Simulation summary

| Crystal | Case | Functional | Position of the slab's highest filled level on the vacuum scale prior to the reaction step [eV] | Slab ε_LUMO referenced to the vacuum level (before reaction) [eV] | Change in outward dipole moment per cell from the initial surface to the transition state [e Å] | net Hirshfeld charge on the reacting Zr centre at the saddle point [e] |
|---|---|---|---|---|---|---|
| α-cristobalite SiO₂(101) with a single-silanol surface concentration of 4.9 × 10¹⁴ cm⁻² | reaction O-Zr(C5H5)(OH)2* + H2O → O-Zr(OH)3* + CpH (co-reactant's ligand exchange; following O-H* + ZrCp(NMe2)3 → O-Zr(C5H5)(NMe2)2* + HNMe2 and then O-Zr(C5H5)(NMe2)2* + H2O → O-Zr(C5H5)(NMe2)(OH)* + HNMe2 and then O-Zr(C5H5)(NMe2)(OH)* + H2O → O-Zr(C5H5)(OH)2* + HNMe2; the grafted Zr is bonded to one O of the surface), computational cell spanning 1.63 nm^2 | r²SCAN+rVV10 | -6.55 | -1.64 | -0.26 | 1.06 |